Simulation summary

With rev-vdW-DF2, we obtain for the surface step Al(C₂H₅)₃(ads) → Al(C₂H₅)₂(ads) + C₂H₅(ads) on Al/Ir-terminated IrAl(110) with a preadsorbed C₂H₅ coverage of 3.9 nm⁻² (surface cell area 1.02 nm²) a stretched Al-C bond length in the TS geometry (bond breaking) of 2.16 angstrom, an absolute value of the transition-state imaginary frequency, frozen slab of 91 cm-1, a total net Bader charge of the adsorbed species in the TS geometry of 0.16 e and a ZPE correction to Ea,fwd of 0.05 eV.
With rev-vdW-DF2, we obtain for the reaction Al(CH3CH(CH2)CH3)2(MeCp)* → Al(CH3CH(CH2)CH3)2* + (MeCp)* on Al-terminated D023-ZrAl3(110) a stretched Al-C bond length in the TS geometry (bond breaking) of 2.52 angstrom, an absolute value of the transition-state imaginary frequency, frozen slab of 94 cm-1, a total net Bader charge of the adsorbed species in the TS geometry of -0.67 e and a ZPE correction to Ea,fwd of -0.03 eV.